Computed values

Calculations on AlFeBO₄ (space group Pnma) with r2SCAN+U yield a maximum local moment m_max of 3.45 μB, a volume magnetization μ_0M of 0.00 T and a magnetic energy difference ΔE = E_other − E_FM (lowest-energy other order) of -11 meV per magnetic atom.
With r²SCAN, we obtain for Rh₂MgCaO₅ (space group Pmc2₁) an atomic volume of 10.7 Å3/atom.
With r2SCAN+D4, we obtain for C₁₄H₆N₆Se (space group P-1) a mass density of 2.04 g/cm3 and a formation energy with respect to competing phases of 277 meV/atom.
Calculations on HfZn₂GeO₆ (space group P2₁/c) with r²SCAN yield a ΔH_f of -2.33 eV atom⁻¹.
Calculations on Al₃AgO₅ (space group P2₁/m) with r²SCAN yield a ΔH_f of -2.78 eV atom⁻¹.
With PBEsol+DMFT at 600 K with a fixed double counting, paramagnetic, we obtain for Al₃MnY₂ (space group R-3m) (double counting: fixed, bands: pbesol, kelvin: 600) a calculated paramagnetic-phase band gap from dynamical mean-field theory of 0.0 eV, a largest long-time local moment (z component, paramagnetic DMFT) of 3.24 μB and a largest single-axis instantaneous local moment from dynamical mean-field theory of 3.46 μB.
Calculations on RuCaO₄ (space group I4₁/amd) with HSE06 yield a calculated energy gap of 2.42 eV.
Calculations on Zn₁₁Lu (space group Pm-3m) with r2SCAN, Reuss's bound at 300 K yield a B_R (300 K, r2SCAN) of 87.0 GPa.
Calculations on Ag₂Ge₂RuS₅ (space group P1) with r2SCAN+rVV10 yield a formation energy with respect to competing phases of 81 meV/atom and a N(E_F) of 0.07 per eV per atom.
With r²SCAN, we obtain for HgF2 (space group P42/mnm) a net magnetic moment μ of 0.00 μB/atom.
Calculations on Pt₆CrTi (space group P6₃/mmc) with r²SCAN yield an atomic volume of 15.0 Å3/atom.
Calculations on MgCu2-type Ni₂Y with r²SCAN yield a net magnetic moment μ of 0.00 μB/atom.
With r²SCAN, we obtain for the (001) face of Re₂IrRhCu₂S₈ (space group P-1) (remark: may be polar) a surface energy of 0.40 J m-2.
Calculations on NbF (space group P31) with r²SCAN yield an atomic volume of 15.6 Å3/atom.
Calculations on Mn₂CuO₃ (space group P-1) with r2SCAN+U yield a bulk modulus of 131 GPa.
Calculations on the (015) face of Th₃La₂ (space group Immm) with r2SCAN+rVV10 yield a work function Φ of 3.55 eV.
With PBEsol+DMFT at 600 K with a fixed double counting, we obtain for Be₅Rh₆Ni₅ (space group P4/mmm) (double counting: fixed, kelvin: 600) a magnetic-ion contribution to the states at the poorer edge of the DMFT gap (0 if there is no gap or a wide band sets it) of 0.00 %.
With r²SCAN, we obtain for ScSi₂O₆ (space group P3) an atomic volume of 13.8 Å3/atom.
Calculations on Mn₄NbZr (space group R3m) with r2SCAN+rVV10 yield a maximum local moment m_max of 3.08 μB, a volume magnetization μ_0M of 0.57 T and a Fermi-level spin polarization magnitude of 24 %.
Calculations on HfO₄C (space group P-1) with r2SCAN+rVV10 yield a net magnetic moment μ of 0.00 μB/atom.
Calculations on TiRb₂Se₂S (space group P-1) with r2SCAN+rVV10 yield an atomic volume of 33.3 Å3/atom.
With r2SCAN+rVV10, we obtain for YbLi₂GeTe₄ (space group I-42m) (remark: the magnetic order is undecided) a net magnetic moment μ of 0.01 μB/atom.
With r²SCAN, we obtain for FeMnB₂ (space group Amm2) a G-modulus of 188 GPa and a Young's modulus E of 446 GPa.
With r2SCAN+U+rVV10, we obtain for Na2VO(SO4)2 (space group Cc) a bulk modulus of 27 GPa.